Computed values

compound  symmetry  system  functional  remark  calculated electronic band gap [eV]
Cu2SnTe3  Imm2  pressure: 6 GPa  HSE06  doubtful  0.32